Calculated properties

1. decomposition of CH3CHC* into CH2CHC* and H* over Si/Ti-terminated TiSi2(131) in the C54 phase (lattice constants ordered a < b < c): rev-vdW-DF2 (remark: this method missed its lab check) activation barrier relative to the adsorbed reactant 0.35 eV
2. reaction AlH3(N(CH3)3)* → AlH3* + N(CH3)3* on Al-terminated Al3Ta(110) precovered with 17.9 Ta per nm², supercell area of 1.4 nm²: r²SCAN+rVV10//rev-vdW-DF2 (remark: the same calculation in rev-vdW-DF2 missed its lab check on clean surfaces' barriers; a bond is so stretched that an adsorbate may be little more than its pieces; an adsorbed state may be short-lived; it may split as it lands; further bonds break past the saddle) activation barrier relative to the adsorbed reactant 0.89 eV
3. reaction Al(CH3CH(CH2)CH3)3* → Al(CH3CH(CH2)CH3)2* + CH3CH(CH2)CH3* on Al/Ni-terminated NiAl(110) precovered with 2.4 Me-amd per nm², 1.64 nm² cell, Me-amd: N,N'-dimethylacetamidinate: r²SCAN+rVV10//rev-vdW-DF2 (remark: the same calculation in rev-vdW-DF2 missed its lab check on clean surfaces' barriers; it may split as it lands; the layer rearranges into a higher form than its reference, and a lower one may exist) activation barrier relative to the adsorbed reactant 0.32 eV
4. the reaction Al(CH3CH(CH2)CH3)Cl2* → Al(CH3CH(CH2)CH3)Cl* + Cl* on Al/Cu-terminated η2-CuAl(001) (axes b < c < a): optB88-vdW//rev-vdW-DF2 (remark: the same calculation in rev-vdW-DF2 missed its lab check) activation barrier relative to the adsorbed reactant 0.58 eV, transition-state energy referenced to the vapor-phase reactant -1.76 eV
5. surface reaction SiH3N(CH3)2* → SiH2N(CH3)2* + H* on the (111) face of NiSi with mixed Ni–Si termination and 1.9 preadsorbed OCH(CH3)CH2N(CH3)2 per nm², 1.54 nm² cell, dmap: 1-dimethylamino-2-propoxide: rev-vdW-DF2 (remark: this method missed its lab check on clean surfaces' barriers; an adsorbed state may be short-lived; the layer has a lower arrangement that the search missed) activation barrier relative to the adsorbed reactant 0.11 eV
6. reaction Co(tmeda)Cl2* → CoCl2* + tmeda* on Si-terminated CoSi2(111) precovered with 2.7 N(CH3)2 per nm², 1.49 nm² cell, tmeda: tetramethylethylenediamine: rev-vdW-DF2 (remark: this method missed its lab check on clean surfaces' barriers; a bond is so stretched that an adsorbate may be little more than its pieces; includes a transfer of charge that depends on the cell, and is probably overstated; DFT didn't follow the whole path; further bonds break past the saddle) activation barrier relative to the adsorbed reactant 0.75 eV
7. reaction Ni(CH2CHCH2)(Cp)* → Ni(Cp)* + CH2CHCH2* on Si-terminated NiSi2(111) precovered with 5.2 H per nm², supercell area of 1.15 nm²: RPBE//rev-vdW-DF2 (remark: the layer rearranges into a higher form than its reference, and a lower one may exist; DFT didn't follow the whole path) activation barrier relative to the adsorbed reactant 0.48 eV, transition-state energy referenced to the vapor-phase reactant 0.31 eV, ETS(covered) − ETS(clean), both relative to the gas phase 0.49 eV
8. reaction TaCp2(NH)* → TaCp2* + NH* on N-terminated ε-TaN(10-11): rev-vdW-DF2 (remark: this method missed its lab check) activation barrier relative to the adsorbed reactant 0.86 eV
9. SiFCH3* dissociation to SiCH3* + F* on the Ti5Si3(0001) surface exposing both Si and Ti: RPBE//rev-vdW-DF2 (remark: the program warned about an electronic state; the barrier may be too low, as DFT didn't follow the whole path) activation barrier relative to the adsorbed reactant 0.13 eV
10. the reaction Mo((CH3)3CN)2(N(CH3)2)2* → Mo((CH3)3CN)(N(CH3)2)2* + (CH3)3CN* on Mo(110) precovered with 14.3 Zn per nm², 1.75 nm² cell: r²SCAN+rVV10//rev-vdW-DF2 (remark: the same calculation in rev-vdW-DF2 missed its lab check on clean surfaces' barriers) activation barrier relative to the adsorbed reactant 1.76 eV, transition-state energy referenced to the vapor-phase reactant 0.03 eV
11. the reaction Ru(acac)3* → Ru(acac)2* + acac* on Al-terminated RuAl(100) precovered with 22.3 Ru per nm², 1.61 nm² cell, acac: acetylacetonate: optB88-vdW//rev-vdW-DF2 (remark: the same calculation in rev-vdW-DF2 missed its lab check on clean surfaces' barriers; the barrier may be too high, as the path starts above the reactants' lowest state; the search may have missed a lower arrangement of the layer; only an estimate, as no saddle converged) activation barrier relative to the adsorbed reactant 0.42 eV, transition-state energy referenced to the vapor-phase reactant -6.76 eV
12. the reaction chd* → cyclo[CH2CHCHCHCHCH]* + H* on Cu(111), chd: 1,3-cyclohexadiene: RPBE//rev-vdW-DF2 (remark: the reactant is unbound in this method, so this means little) activation barrier relative to the adsorbed reactant 1.06 eV